DFT results

DFT-PBEsol gives the band of the Si-O stretch of O bonded to Hf and Si (one mode per cell) at the reacting site after the step O-H* + Hf(MeCp)2Me(OMe) → O-Hf(MeCp)2(OMe)* + CH4 on alpha-cristobalite SiO2 (101) surface carrying 4.9 × 10¹⁴ single silanols/cm² (1.6 nm² cell) (remark: not checked against measurements; another conformer than in r2SCAN+rVV10; the product may have lower forms) an infrared intensity I_⊥ (per cell, field perpendicular to the surface plane) of 240 km/mol.